DFT results

formula, space group, case, method, remark, E_vac − E_VBM [eV]
monoclinic ordered Sn0.5Ge0.5S0.5Se0.5, Pm, "atomically thin sheet, layer number N = 1", PBE, doubtful, 4.91
WRuO4, P-421m, "(100) surface, 7.1 Å film", r²SCAN, -, 5.86
cubic Ba2YTaO6 (110) surface, -, 6.0 Å thin film, r²SCAN, -, 5.16
Sb4S3Te3, Cm, "sheet, 1 layer", HSE06@PBE, doubtful, 4.98